First-principles data

We ran rSCAN on α-molybdenum diboride and found that its density of states within about 0.4 eV of the Fermi level is 0.485 states/eV per atom.
When Y3Rh2NiIn3 in P31m is calculated with rev-vdW-DF2, the density of states within about 0.4 eV of the Fermi level is 0.655 states/eV per atom.
We ran GGA-PBEsol on a neutral Si vacancy (site 1 of 3) in Ge4Si3 in I-4m2 (70-atom cell, Si-rich) (remark: doubtful) and found that its defect formation energy is 2.92 eV.
We ran LDA on a substitutional As impurity at the Si site (site 1 of 2) in IrNb₂PdSi₂ in Pmc2₁ (on 1 of 8 sublattice sites) (remark: doubtful: it includes the strain energy of another functional's geometry) and found that its substitution energy is 1.13 eV.
When a substitutional Sn impurity at the P site in AuCaP in P6₃/mmc (on 1 of 8 sublattice sites) is calculated with r²SCAN (remark: doubtful), the substitution energy is 1.19 eV.
We ran HSE on As₂Pt₂Sr in P2₁/c and found that its computed band gap is 0.00 eV. In the lab, As2Pt2Sr (incommensurate orthorhombic variant of CaBe2Ge2 type) shows a band gap of 0 eV (a metal, no gap).
When HfSr₂Te₄ in Pbam is calculated with PET-OMAD-S (machine-learned potential), the volume is 33.7 Å³ per atom.
We ran r²SCAN+SOC on a B₂CIr₂La(100) slab in I4/mmm (thickness t = 9.6 Å) and found that its surface energy is 2.11 J/m².
When AsBe₂N₃ in Cmc2₁ is calculated with r²SCAN, the density is 4.328 g/cm³, the mean distance to the nearest neighbour is 1.754 Å, the lattice constant a is 8.713 Å, the lattice constant b is 5.016 Å, the lattice constant c is 4.740 Å and the mean distance from As to its 4 nearest neighbours is 1.804 Å.
When the (101) surface of Ta4VGe3 in I4/mcm (11.1 Å film) is calculated with GGA-PBEsol, the work function is 4.30 eV.
We ran HSE on Li substituting for Sn in 2H-SnS2 in P-3m1 (16.7% Li) and found that its computed widest gap near the Fermi level is 0.709 eV, its computed gap between filled and empty levels is 0.000 eV, its net spin moment of the cell is 2.999 μB and its largest spin moment on one atom is 0.314 μB. In experiments on SnS2 (P-3m1), the band gap is 2.1 eV (n-type).
When Ce₂Ni₂Sn in Immm is calculated with LDA, the net moment is 0.05 μB per atom.
We ran HSE on ordered Mg₀.₅Zn₁.₅LaGa₂ in C222 and found that its density of states within about 0.4 eV of the Fermi level is 0.270 states/eV per atom.
When a two-dimensional crystal of PtS₂ (platinum disulfide) in R-3m (3 monolayers) is calculated with r²SCAN+D3(BJ), the hole mass (harmonic mean over directions) is 0.841 m_e.
We ran r²SCAN on In2Ga2PSb3 in R-3m and found that its density of states within about 0.2 eV of the Fermi level is 0.450 states/eV per atom.
We ran r²SCAN on Ge₃RuSr in P6₃/mmc and found that its energy of formation is -0.43 eV per atom.
We ran r²SCAN on orthorhombic copper zinc germanium sulfide and found that its median energy of the optical transitions is 5.365 eV.
We ran r²SCAN+D3(BJ)-ATM on D024 Pt₃Ti in P6₃/mmc (remark: doubtful: the average over energy may be far from the value at the Fermi level itself, and can even change the other way) and found that its density of states within about 0.4 eV of the Fermi level is 0.501 states/eV per atom.
We ran HSE on an As₂GaK₂Li(110) slab in Cmce (thickness t = 4.8 Å) and found that its electron affinity is 1.83 eV.
When a film, in (100) orientation, of PdPtZn₄ (~8 Å thick, indexed on the ordered crystal's axes) is calculated with r²SCAN, the work function is 3.89 eV.
When the (001) surface of Mo2IrNiGe2 in P-4m2 (12.6 Å film) is calculated with HSE (remark: doubtful: it includes the strain energy of another functional's geometry), the surface energy is 1.41 J/m².
We ran rev-vdW-DF2 on Mg₅PtRh₂ in Pbam and found that its density of states within about 0.4 eV of the Fermi level is 0.400 states/eV per atom.
We ran r²SCAN+D3(BJ)+SOC on a substitutional Al impurity at the Mg site in ordered Mg₀.₅Zn₀.₅La₂ in P4/mmm (on 1 of 4 sublattice sites) and found that its substitution energy is -0.50 eV.
When InRh₂Zr₂ in P4/mbm is calculated with r²SCAN, the volume is 18.7 Å³ per atom.
We ran LAK on As₆Mg₄NbSb in Cm and found that its mean electron mass is 0.53 electron masses.
We ran PET-OMAD-S (machine-learned potential) on a neutral vacancy on the Na sublattice (6-fold site) in Ba₆NNa₁₆ in Im-3m (46-atom simulation cell, with respect to the elemental phases) and found that its defect formation energy is 0.35 eV.
We ran GGA-PBEsol on a neutral vacancy on the Sb sublattice (site 1 of 2) in B₂PSb in R3m (32-atom simulation cell, with respect to the elemental phases) and found that its defect formation energy is 4.14 eV.
When Li3CdTi4Al4Ga4 in Fmm2 is calculated with MACE-MPA-0 (machine-learned potential), the transverse speed of sound in a polycrystal is 3.517 km/s and the elastic Debye temperature is 463.4 K.
When a substitutional Pt impurity at the Rh site in InMgRh₂ in Fm-3m (on 1 of 16 sublattice sites) is calculated with GGA-PBEsol, the density of states within about 0.4 eV of the Fermi level is 0.325 states/eV per atom.
When AgSn₄ in P4/nbm is calculated with HSE (remark: doubtful: it includes the strain energy of another functional's geometry), the energy of formation is 0.11 eV per atom.
We ran optB86b-vdW on a GeSi₅(10-11) slab in R32 (H-terminated 11.1 Å slab) and found that its ionization potential is 4.80 eV.
When a substitutional Co impurity at the Ir site (site 1 of 3) in Ca₂Ge₃InIr₄ in C222 (on 1 of 12 sublattice sites) is calculated with GGA-PBEsol, the substitution energy is 0.61 eV.